First-principles data

ReVS4 (space group P-6m2), Sb replacing S (Sb_{S}) (next to 3 Re), doped with 25% antimony by DFT-LDA => near-Fermi-level density of states (DOS, window half-width ≈ 0.4 eV) 0.459 states/eV per atom, total spin magnetic moment of the cell 0.001 Bohr magnetons, maximum local spin moment 0.001 Bohr magnetons
Zr2CS MAX phase (space group P63/mmc), N replacing C (N_{C}), substituted fraction x = 1/8 by r2SCAN meta-GGA => near-Fermi-level density of states (DOS, window half-width ≈ 0.4 eV) 0.243 states/eV per atom
SnSi2CGe2 (space group P1), Al substituting for Sn (next to 2 C and 2 Ge), 1 in 6 by DFT-LDA => near-Fermi-level density of states (DOS, window half-width ≈ 0.4 eV) 0.132 states/eV per atom
hexagonal close-packed Zr, neutral Zr self-interstitial (Zr_{i}), simulation box of 36 atoms by LAK => near-Fermi-level density of states (DOS, window half-width ≈ 0.4 eV) 0.891 states/eV per atom
PtAs (space group P63/mmc), (11-20) surface, film thickness 3.9 Å by DFT (PBE) (remark: doubtful) => near-Fermi-level density of states (DOS, window half-width ≈ 0.4 eV) 0.363 states/eV per atom
Zn3Al5Au4 (space group P-42m), neutral Al monovacancy (V_{Al}) (site 1 of 4), simulation box of 24 atoms by DFT (PBE) => near-Fermi-level density of states (DOS, window half-width ≈ 0.4 eV) 0.336 states/eV per atom
Fe5Mn3 (space group Im-3m) by DFT (PBE) => near-Fermi-level density of states (DOS, window half-width ≈ 0.4 eV) 1.221 states/eV per atom, DOS spin polarization near EF 51.57 %, maximum local spin moment 2.047 Bohr magnetons
hexagonal NbB2 by DFT (PBEsol) => near-Fermi-level density of states (DOS, window half-width ≈ 0.4 eV) 0.318 states/eV per atom
Pt2VSi3 (space group Pmc21), neutral vanadium on the Si site (9-fold site), simulation box of 24 atoms by DFT-LDA => near-Fermi-level density of states (DOS, window half-width ≈ 0.4 eV) 0.361 states/eV per atom
C49 HfSi2 (space group Cmcm), neutral interstitial O atom (O_{i}), simulation box of 30 atoms by WC => near-Fermi-level density of states (DOS, window half-width ≈ 0.4 eV) 0.249 states/eV per atom
Al3B5As8 (space group Cm) by DFT-LDA => near-Fermi-level density of states (DOS, window half-width ≈ 0.4 eV) 0.125 states/eV per atom
In4Te3 (space group R-3m), neutral In on the Te site (In_{Te}) (site 2 of 2), simulation box of 28 atoms by DFT (PBE) => near-Fermi-level density of states (DOS, window half-width ≈ 0.4 eV) 0.401 states/eV per atom
ordered Zr0.75Ti0.25C (space group Pm-3m) by DFT-LDA => near-Fermi-level density of states (DOS, window half-width ≈ 0.4 eV) 0.162 states/eV per atom
SbNbS4 (space group P-6m2) by optB86b-vdW => near-Fermi-level density of states (DOS, window half-width ≈ 0.4 eV) 0.594 states/eV per atom
Fe6SSe5 (space group Pm) by DFT-LDA => near-Fermi-level density of states (DOS, window half-width ≈ 0.4 eV) 0.758 states/eV per atom
BiIn2P (space group P4mm) by DFT (PBE) => near-Fermi-level density of states (DOS, window half-width ≈ 0.4 eV) 0.337 states/eV per atom, mixing enthalpy with respect to P4/nmm InBi and P4/nmm InP 41.23 meV/atom
SnSiTe (space group P4/nmm), P replacing Te (P_{Te}), substituted fraction x = 1/8 by optB86b-vdW => near-Fermi-level density of states (DOS, window half-width ≈ 0.4 eV) 0.413 states/eV per atom
Ru2RhNiAl4 (space group R-3m), neutral Rh-on-Ru antisite, 32-atom cell by DFT (PBE) => near-Fermi-level density of states (DOS, window half-width ≈ 0.4 eV) 0.230 states/eV per atom
Si4GeC3 (space group P-43m), N replacing Ge (N_{Ge}), substituted fraction x = 1/4 by RPBE => near-Fermi-level density of states (DOS, window half-width ≈ 0.4 eV) 0.050 states/eV per atom
CoSBr, 2D slab by DFT (PBE) => near-Fermi-level density of states (DOS, window half-width ≈ 0.4 eV) 0.338 states/eV per atom
Ti4CdAlC2 (space group P-6m2), neutral Al-on-Cd antisite, 32-atom cell by DFT (PBE) => near-Fermi-level density of states (DOS, window half-width ≈ 0.4 eV) 0.506 states/eV per atom
GaCuSeS (space group P4/mmm) by DFT (PBE) => near-Fermi-level density of states (DOS, window half-width ≈ 0.4 eV) 0.368 states/eV per atom
Re2C (space group P63/mmc), neutral interstitial H atom (H_{i}), simulation box of 24 atoms by r2SCAN meta-GGA => near-Fermi-level density of states (DOS, window half-width ≈ 0.4 eV) 0.230 states/eV per atom
Pd2Au3Sb2Si3 (space group P2/m) by DFT (PBEsol) => near-Fermi-level density of states (DOS, window half-width ≈ 0.4 eV) 0.353 states/eV per atom